| Compound | Space group | Case | Method | Remark | top zone-centre optical mode [cm⁻¹] |
|---|---|---|---|---|---|
| Sn3S2Se4 | P-3m1 | - | DFT (LDA) | without LO-TO splitting | 317 |
| tetragonal HfRu₂B₂ | I4/mmm | - | DFT-PBEsol | without LO-TO splitting | 549 |
| tetragonal SrPbCl₄ | P4/mmm | - | optB88-vdW | without LO-TO splitting | 206 |
| tetragonal Cu₂ScGaS₄ | I4̄ | - | DFT (r2SCAN) | without LO-TO splitting | 373 |
| B2 IrAl | Pm3̄m | -2.25% strain along [001], no Poisson relaxation | hybrid DFT (HSE06) | without LO-TO splitting | 309 |
| rhombohedral ordered ZnSe₀.₅Te₀.₅ | R3̄m | at the lattice parameters of Sn₂SeTe | DFT (r2SCAN) | doubtful: a control may not isolate what it is meant to, or may not be quite as described; without LO-TO splitting | 151 |
| trigonal GeSi₁₀C | P3m1 | biaxially strained by +0.75% in the (112̄0) plane | GFN1-xTB (tight binding) | without LO-TO splitting | 638 |
| cubic Hf₃Sn | Pm3̄n | at the lattice parameters of Nb₃Sn | DFT-PBEsol | without LO-TO splitting | 227 |
| tetragonal MgSc₃Mn₂ | P4/mmm | - | PET-OMat-S (machine-learned potential) | without LO-TO splitting | 240 |
| hcp metallic silver | - | biaxially strained by -1% in the (112̄0) plane | HSEsol | without LO-TO splitting | 185 |
| tetragonal B₂AsN | P4̄m2 | biaxially strained by +1.5% in the (001) plane | DFT-PBEsol | without LO-TO splitting | 824 |
| tetragonal AgAcPH | P4/nmm | sheared by +1.2% between the [100] and [001] axes | DFT-PBEsol | without LO-TO splitting | 913 |
| BaTiP2 | R-3m | on the lattice of BaZrP2 | vdW-DF-C09 | without LO-TO splitting | 278 |
| tetragonal ZrAg₅ | P4/mmm | - | DFT-PBEsol | without LO-TO splitting | 183 |
| monoclinic MgZn₂AsClI₂ | Pm | - | DFT-PBEsol | without LO-TO splitting | 303 |
| hexagonal rubidium hydride | P6₃/mmc | - | r2SCAN+D4 | without LO-TO splitting | 800 |
| hexagonal YGe₂ | P6/mmm | at the lattice parameters of YSi₂ | DFT (LDA) | without LO-TO splitting | 290 |
| monoclinic Cu₂SiS₃ | Cc | biaxially strained by +1.5% in the (001) plane | DFT (r2SCAN) | without LO-TO splitting | 540 |
| CrB-type yttrium monosilicide | - | +1.6% uniaxial deformation along [100] | PET-OMat-S (machine-learned potential) | without LO-TO splitting | 339 |
| monoclinic InGa₂AlSb₂As₂ | Cm | -3% uniaxial deformation along [001] | PBE0+SOC | without LO-TO splitting | 354 |
| tetragonal Zn₄Cu | I4/mmm | - | DFT-PBEsol | without LO-TO splitting | 204 |
| tetragonal diruthenium trisilicide | I4/mmm | - | DFT-PBEsol | without LO-TO splitting | 384 |
| CdNbIr2 | P4/mmm | - | SevenNet-0 (machine-learned potential) | without LO-TO splitting | 194 |
| trigonal Mg₂BeHg₃Te₆ | P3m1 | - | PET-OMat-S (machine-learned potential) | without LO-TO splitting | 452 |
| trigonal ZrSnSSe₃ | P3m1 | at 2 gigapascals | vdW-DF | without LO-TO splitting | 290 |
| ε-Ag₃Sn | - | -1.5% uniaxial deformation along [010] | PET-MAD-S 1.6 (machine-learned potential) | without LO-TO splitting | 149 |
| tetragonal AuCuAl₂Se₄ | I4̄ | - | DFT (r2SCAN) | without LO-TO splitting | 367 |
| tetragonal Ta₃Mg | P4/mmm | - | DFT (LDA) | without LO-TO splitting | 297 |
| orthorhombic perovskite lanthanum gallium oxide | - | sheared by +3.6% between the [100] and [010] axes | DFT (r2SCAN) | doubtful; without LO-TO splitting | 713 |
| rhombohedral RbGeP | R3m | - | PET-OMat-S (machine-learned potential) | without LO-TO splitting | 329 |
| trigonal CaNi₂AgZn₂ | P3̄m1 | - | HSE03 | without LO-TO splitting | 211 |
| hexagonal Zr₂N₂Se | P6₃/mmc | biaxially strained by +1% in the (0001) plane | DFT-PBEsol | without LO-TO splitting | 636 |